Simulation summary

r2SCAN molecular dynamics predicts that the recoil ejection of GaF from the surface of F,H-passivated GaN(10-10) (1 F per outermost Ga, 1 H per outermost N) (recoil: 11.17 eV to whole GaF, direction: outward normal, Ga-N bonds to surface: 3, depth of group's Ga below highest atom: 1.60 Å, cell: 0.99 nm², temperature: 0 K, one trajectory) has a kinetic energy of the GaF along the normal (at 11.8 fs) of 9.72 eV, a kinetic energy of the GaF along the normal (at 22.3 fs) of 7.48 eV, a kinetic energy of the GaF along the normal (at 35.8 fs) of 4.87 eV, a kinetic energy of the GaF along the normal (at 53.8 fs) of 2.66 eV, a kinetic energy of the GaF along the normal (at 77.8 fs) of 1.34 eV and a kinetic energy of the GaF along the normal (at 115.3 fs) of 0.63 eV.